Simulation summary

ScAl4GaN6 in Cm by PBEsol -> excess enthalpy over a mechanical mixture of C2/m Sc5GaN6 and C2/m Al5GaN6 52.75 meV/atom